When a Cl atom (in Cl2OW; bonded to W, and to Si and Co of the surface) of reacted WOCl4 (split into Cl2OW (on Co and Si), Cl (on Si) and Cl (on Co and Si)) on bare CoSi2(111), ending in a Si-Co-Si trilayer (coverage 0.91 per nm²) is calculated with r²SCAN+rVV10 (remark: other products may be lower), the bond distance R(Cl–W) is 2.62 Å, the distance from adsorbate Cl to the bonded surface Si atom is 2.39 Å, the distance from adsorbate Cl to the bonded surface Co atom is 2.40 Å and the z − z(top heavy atom of the adsorbate-free surface) is 1.8 Å.